First-principles data

DFT-r2SCAN predicts that a dilute Bi impurity in ZrCuSiP (P4/nmm) (remark: it replaces Si) has a ΔH_soln (at solute saturation) of 2.18 eV and a solute relaxation volume of 13.3 Å³ per solute atom. DFT-r2SCAN predicts that a dilute Al impurity in beta-divanadium nitride (remark: it replaces V) has a ΔH_soln (at solute saturation) of 1.47 eV and a solute relaxation volume of 0.7 Å³ per solute atom.